the reaction N2O* → NO* + N* on Ru(0001) precovered with 9.8 O per nm², 1.02 nm² cell by harmonic transition-state theory on rev-vdW-DF2 (remark: this method missed its lab check on clean surfaces' barriers; the barrier may be too high, as the path starts above the reactants' lowest state) -> log10 of the forward rate constant in s⁻¹ (200 °C) 3.3, log10 of the forward rate constant in s⁻¹ (300 °C) 4.9, log10 of the forward rate constant in s⁻¹ (400 °C) 6.0, log10 of the backward rate constant in s⁻¹ (300 °C, per site at unit coverages) -2.6, log10 of the reaction probability per collision from the gas (300 °C, if the layer doesn't block it) -4.7
splitting of surface-bound ScI3 into surface-bound ScI2 and I on the Al/Sc-terminated (111) face of Al3Sc already carrying 10.3 adsorbed hydrogen atoms per square nanometer, A = 1.16 nm² by harmonic transition-state theory on optB88-vdW//rev-vdW-DF2 (remark: the same calculation in rev-vdW-DF2 missed its lab check on clean surfaces' barriers; the barrier may be too high, as the path starts above the reactants' lowest state; the saddle has no imaginary mode on a rigid slab; may be too fast, as any rise to the separated fragments isn't counted) -> log10 of the forward rate constant in s⁻¹ (200 °C) 3.5, log10 of the forward rate constant in s⁻¹ (300 °C) 5.0, log10 of the forward rate constant in s⁻¹ (400 °C) 6.1, log10 of the reaction probability per collision from the gas (300 °C, if the layer doesn't block it) 0.0
O loss from MoO2Br2* to give MoOBr2* and O* on the Si-terminated (112) facet of tetragonal-phase MoSi2 already carrying 8.1 Cl adatoms per nm², A = 1.24 nm² by harmonic transition-state theory on r2SCAN+rVV10//rev-vdW-DF2 (remark: the same calculation in rev-vdW-DF2 missed its lab check on clean surfaces' barriers; the surface itself rearranges; an adsorbed state may be short-lived; the layer has a lower arrangement that the search missed; the layer rearranges into a higher form than its reference, and a lower one may exist; may include a further rebuilding of the surface; may be too fast, as any rise to the separated fragments isn't counted) -> log10 of the forward rate constant in s⁻¹ (200 °C) 11.6, log10 of the forward rate constant in s⁻¹ (300 °C) 11.6, log10 of the forward rate constant in s⁻¹ (400 °C) 11.5
reaction Al(CH3)* → Al* + CH3* on Al-terminated Al3Ta(110) precovered with 9.3 C per nm², A = 1.4 nm² by harmonic transition-state theory on RPBE//rev-vdW-DF2 (remark: the surface itself rearranges; the layer rearranges into a lower form than its reference; the layer has a lower arrangement that the search missed; counts from the reactant's rearranged layer; the top may be too high, as its layer is in a higher form than the reactant's; the search may have missed a lower arrangement of the layer; may include a further rebuilding of the surface) -> log10 of the forward rate constant in s⁻¹ (200 °C) 8.3, log10 of the forward rate constant in s⁻¹ (300 °C) 9.0, log10 of the forward rate constant in s⁻¹ (400 °C) 9.4